Simulation summary

* a-InGaZnO4 obtained at a quenching rate of 3 K ps⁻¹, In atom (neighbours O at 2.01, 2.03 and 2.16 Å; H at 1.84 Å; nearest metal Zn at 3.27 Å; 1.84 Å from the defect) at an O vacancy holding two H (charge +2; as one H on metal and a hydroxyl; the missing O was bonded to 2 In and 1 Zn; nearest metals In at 2.1 Å, Zn at 2.1 Å, In at 2.2 Å, Ga at 2.9 Å and Zn at 3.4 Å): LAK ΔSCF on r²SCAN geometries (remark: not checked against measurements; a learned potential made the glass; without the cell's charged background, about 0.2 eV higher per unit of positive charge) core-level In 3d binding-energy shift (relative to its element's mean in the defect-free film) 0.39 eV